Compound & Space group & System & Method & Remark & Result \\
\hline
As2Se3 & C2/m & Zn on As's site, on the 4i site with 6 Se neighbours at a mean 2.68 Å & HSE06 + a hydrogenic model with r2SCAN's band mass & this method missed its lab check & trap level Et − Ev (-/0) 0.00 eV; trap depth Ec − Et (-/0) 1.02 eV \\
orthorhombic HfO2 & Pca2_1 & interstitial Mo atom & G₀W₀@r2SCAN + r2SCAN relaxation energies & a lower state may be missing; less sure for a partly filled d or f shell; an unsure finite-size correction; the host's gap may be too narrow; not converged with the cell's size; not checked against measurements & trap level Et − Ev (5+/6+) 0.96 eV \\
cubic C & Fd-3m & Sb at a substitutional site & r2SCAN with HSE06 band edges & may be too deep; the host's gap may be too narrow; not converged with the cell's size; only probably shallow; this method missed its lab check & trap level Et − Ev (0/+) 5.06 eV; trap depth Ec − Et (0/+) 0.24 eV \\
diamond cubic Si & - & Sn at a substitutional site next to a monovacancy, net spin 2 μB at charge 0 and 1 μB at charge -1 & r2SCAN meta-GGA & it has rearranged away from the named sites; the spin is unsure; this method missed its lab check & trap level Et − Ev (-/0) 0.48 eV; trap depth Ec − Et (-/0) 0.29 eV \\